zinc-blende HfC / HSE06 hybrid DFT / computed VBM–CBM gap: 1.01 eV
wurtzite AlN in P63mc, (10-10) surface, 5.4 Å film / TPSS / computed VBM–CBM gap: 2.72 eV; vs measured: bulk AlN (2H, P63mc): band gap 6.2 eV (direct)
AlBAs2 in R3m / PW91 / computed VBM–CBM gap: 0.54 eV
Al2Si2O7, film with its surfaces parallel to the (001) planes, slab thickness of about 9 Å, indexed in the ordered cell, Al atoms nearest the surface replaced with Sc / HSE06 hybrid DFT / computed VBM–CBM gap: 3.20 eV